Simulation summary

crystal & space group & case & method & calculated energy band gap [eV] \\
\hline
AlBAs2 & R3m & - & PBE+D2 & 0.4 \\
Ga3Mg2O8Sc & #8 & ε_biax = -1.5% in the (001) plane & DFT-LDA & 2.5 \\
MoO9W2 & #65 & - & PBE0 & 2.0 \\
AgB2Co & #38 & - & DFT (PBE) & 0.0 \\